Calculated properties

Calculations on the etch step (*O)3Si(OH) + HF(g) + NH3(g) → (*O)2SiF(OH) + *OH + NH3(g) (HF breaking the Si-O back bond, with NH3 as the proton's relay) on OH-terminated α-cristobalite SiO$_{2}$(101) (4.9 single silanols/nm²) (cell area 1.63 nm²) with ωB97M-V//r2SCAN+rVV10 with a CCSD(T) cluster correction (remark: r2SCAN+rVV10 missed its lab check on barriers; a barrierless path may exist; a higher saddle may lie on the way; other bonds change too; the saddle covers only a later part of the step) yield an activation barrier (from the adsorbed state) of 1.00 eV.
Calculations on the La–S complex (La$_{\mathrm{Hf}}$–S$_{\mathrm{O}}$) in monoclinic hafnium oxide (charge 0, spin 1/2, on the O site with 3 Hf at a mean 2.08 Å, about C1 symmetry, nucleus: La with 6 O at 2.24 to 2.45 Å and 1 S at 2.94 Å, part of the defect, 2.94 Å from the atom with the most spin) with r2SCAN on HSE06 geometries (remark: this charge is never the stable one; the isotropic part lacks core polarization) yield an isotropic ¹³⁹La hyperfine coupling a of 55.5 MHz and an axial ¹³⁹La hyperfine coupling b (A∥ = a + 2b) of 16.8 MHz.